| compound | symmetry | system | experiment | functional | lowest zone-center optical phonon frequency (negative if imaginary) [cm^-1] | one-third of the trace of the high-frequency dielectric tensor | long-wavelength index of refraction (isotropic average) | refractive index difference ne − no |
|---|---|---|---|---|---|---|---|---|
| TiO2 | Fd-3m | at 3 GPa | TiO2 (phase not stated) at ambient pressure: refractive index = 2.71 (polymorph), size of the birefringence = 0.287 (single crystal); TiO2 (rutile, P42/mnm) at ambient pressure: electronic permittivity = 7.37 (weighted mean over directions) | DFT (PBE) | -98.49 | 3.196 | 1.788 | 0.000 |